{"compound": "Ca4GeN4", "space_group": "P21/c", "system": "(010) biaxial strain, ε = -1.5%", "method": "r2SCAN+D3(BJ)-ATM", "remark": "doubtful", "hole eff. mass (directional harmonic avg.) [m_e]": 1.266}
{"compound": "GeC5Si2", "space_group": "Cm", "system": "-1% uniaxial strain along [100]", "method": "DFT-r2SCAN", "cell volume per atom [Å³/atom]": 9.4}
{"compound": "cadmium mercury zinc sulfide (Cd4HgZnS6)", "space_group": "Cm", "system": "under 3 GPa pressure", "method": "Stillinger-Weber (force field)", "cell volume per atom [Å³/atom]": 23.0}
{"compound": "magnesium zinc oxide (Mg2Zn3O5)", "space_group": "R3m", "system": "-3% uniaxial strain parallel to [0001]", "method": "rigid-ion Morse (force field)", "elastic strain energy [meV/atom]": 5.340, "uniaxial tensile stress (negative in compression) [GPa]": -4.620}
{"compound": "tin silicide (Sn7Si9)", "space_group": "R3m", "system": "(0001) biaxial strain, ε = -3%", "method": "DFT-PBEsol", "elastic strain energy [meV/atom]": 18.58, "mean in-plane normal stress in the tension-positive convention [GPa]": -3.885}
{"compound": "indium aluminum phosphide (InAlP2)", "space_group": "P-4m2", "system": "+2.4% uniaxial strain parallel to [001]", "method": "DFT-PBE", "theoretical direct band gap [eV]": 1.659, "experimental value": "Al0.5In0.5P (alloy, F-43m): smallest direct gap = 2.61 eV (film, 6e+17 carriers per cm³, p-type cladding layer in laser structure, photoreflectance)"}
{"compound": "strontium gallium niobium oxide (Sr2GaNbO6)", "space_group": "P4/mmm", "method": "DFT-PBEsol", "remark": "doubtful", "effective mass of electrons [m_e]": 0.41}
{"compound": "tungstenite (tungsten disulfide)", "space_group": "P63/mmc", "method": "GW (G₀W₀@PBE)", "theoretical energy band gap [eV]": 1.47, "experimental value": "band gap = 1.32 eV (indirect, bulk)"}